{"formula": "InAg4Mg3", "sg": "R-3m", "xc": "r2SCAN", "width of hyperbolic range [eV]": 0.00, "mean interband ε2 from 800 to 2500 nm": 14}
{"formula": "IrLuRa2O6", "sg": "Fm-3m", "xc": "r2SCAN", "states at the Fermi level per eV per atom of its element (Ra 6d)": 0.047, "states at the Fermi level per eV per atom of its element (Lu 5d)": 0.099, "states at the Fermi level per eV per atom of its element (Lu 4f)": 0.017, "states at the Fermi level per eV per atom of its element (Ir 5d)": 1.59, "states at the Fermi level per eV per atom of its element (O 2p)": 0.18}
{"formula": "UTl2I4F2", "sg": "C2/m", "xc": "r2SCAN+U", "calculated band gap [eV]": 2.09}
{"formula": "K3Ac2ScS6", "sg": "C2/m", "xc": "r2SCAN+rVV10", "energy above hull [meV/atom]": 43, "cohesive energy [eV/atom]": 4.86, "density [g/cm³]": 3.99, "formation energy with spin-orbit coupling [eV/atom]": -2.103}
{"formula": "K4HCl3", "sg": "Cmmm", "xc": "r2SCAN+rVV10", "mean electron effective mass [electron masses]": 0.94}
{"formula": "PdMn4V5", "sg": "P4/mmm", "xc": "r2SCAN", "plasma frequency [eV]": 4.21, "rms Fermi velocity [×10⁵ m/s]": 3.48, "resistivity times mean free path [×10⁻¹⁶ Ω m²]": 11.7, "lowest plasma frequency [eV]": 4.12, "highest plasma frequency [eV]": 4.38, "resistivity times mean free path along best axis [×10⁻¹⁶ Ω m²]": 10.9}
{"formula": "AlAg6Mg12", "sg": "R-3", "xc": "r2SCAN", "nearest neighbours (Mg–Ag) [Å]": 2.90, "nearest neighbours (Mg–Al) [Å]": 3.05}
{"formula": "C20H32O6", "sg": "C2", "xc": "HSE06", "calculated least direct gap [eV]": 5.59, "calculated band gap with spin-orbit coupling [eV]": 5.52}
{"formula": "Pt2Nb5Ti", "sg": "P-4m2", "xc": "r2SCAN", "colour CIELAB (L*)": 85, "colour CIELAB (a*)": -1, "colour CIELAB (b*)": 1, "colour CIELAB (C*)": 2}
{"formula": "Pt3MnGe", "sg": "P-1", "xc": "r2SCAN", "formation energy [eV per atom]": -0.46}
{"formula": "RhCs2O3", "sg": "Cmcm", "xc": "r2SCAN+rVV10", "net magnetic moment [μB per atom]": 0.00}
{"formula": "RbNaFe2Cl6", "sg": "C2/c", "xc": "r2SCAN+U+rVV10", "electrons per atom (filled shells, Rb 4p)": 6.0, "band centre from the valence band top (filled shells, Rb 4p) [eV]": -9.39, "electrons per atom (filled shells, Fe 3d)": 6.2, "band centre from the valence band top (filled shells, Fe 3d) [eV]": -3.52, "electrons per atom (filled shells, Cl 3p)": 5.7, "band centre from the valence band top (filled shells, Cl 3p) [eV]": -2.45}
{"formula": "Sn3Rh2La2", "sg": "C2/m", "xc": "r2SCAN", "colour CIELAB (L*)": 77, "colour CIELAB (a*)": -1, "colour CIELAB (b*)": 5, "colour CIELAB (C*)": 5}
{"formula": "Cr4Zr4Si7", "sg": "I4/mmm", "xc": "r2SCAN", "electrons per atom (filled shells, Zr 4d)": 3.2, "band centre from the Fermi level (filled shells, Zr 4d) [eV]": -2.52, "electrons per atom (filled shells, Cr 3d)": 5.2, "band centre from the Fermi level (filled shells, Cr 3d) [eV]": -2.44, "electrons per atom (filled shells, Si 3p)": 2.9, "band centre from the Fermi level (filled shells, Si 3p) [eV]": -3.56}
{"formula": "La9B3C6Br5", "sg": "Pmmn", "xc": "r2SCAN", "mean Bader basin volume (La) [Å³]": 23.3, "mean Bader basin volume (B) [Å³]": 7.9, "mean Bader basin volume (C) [Å³]": 18.2, "mean Bader basin volume (Br) [Å³]": 34.5}
{"formula": "Cr3V2Ge", "sg": "P63/mmc", "xc": "r2SCAN", "electrons per atom (filled shells, Ge 4p)": 3.1, "band centre from the Fermi level (filled shells, Ge 4p) [eV]": -4.20}
{"formula": "Mg2NaKP2", "sg": "P4mm", "xc": "HSE06", "calculated band gap [eV]": 2.19}
{"formula": "Na3IBr6", "sg": "P21/c", "xc": "r2SCAN+rVV10", "mean Bader basin volume (Na) [Å³]": 10.5, "mean Bader basin volume (I) [Å³]": 30.3, "mean Bader basin volume (Br) [Å³]": 40.2}
{"formula": "ReBa2H7", "sg": "Fmm2", "xc": "r2SCAN", "distance to the next valence band [eV]": 0.00}
{"formula": "Sn3Pd5Ca2", "sg": "Cmc21", "xc": "r2SCAN", "states at Fermi level with spin-orbit coupling [per eV per atom]": 0.37}
{"formula": "MgTa2P6O21", "sg": "P21/c", "xc": "r2SCAN", "elastic constant (C44) [GPa]": 39.8, "elastic constant (C55) [GPa]": 44.1, "elastic constant (C66) [GPa]": 53.9, "elastic constant (C15) [GPa]": 22.4, "elastic constant (C25) [GPa]": 6.3, "elastic constant (C35) [GPa]": 23.2}
{"formula": "NaDySiO4", "sg": "Pnma", "xc": "r2SCAN", "nearest neighbours (Si–O) [Å]": 1.61, "nearest neighbours (Dy–O) [Å]": 2.21, "nearest neighbours (Na–O) [Å]": 2.37}
{"formula": "SrTaO2N", "sg": "Cc", "xc": "r2SCAN shifted to the HSE06 gap", "calculated onset above band gap [eV]": 0.21, "onset of direct absorption at 10 per μm [eV]": 3.24, "direct absorption at 589 nm [per μm]": 0.00, "efficiency of an ideal solar cell 0.5 μm thick by direct absorption [%]": 10.9}
{"formula": "ZrBi2F11", "sg": "Ibam", "xc": "r2SCAN", "reflectance (450 nm) [%]": 5, "reflectance (550 nm) [%]": 3, "reflectance (633 nm) [%]": 5, "reflectance (650 nm) [%]": 6}